Calculated properties

SnHfSe₄ (No. 164) (cell parameters taken from HfSnS₄) was studied in HSE, where its computed smallest direct gap equals 1.389 eV.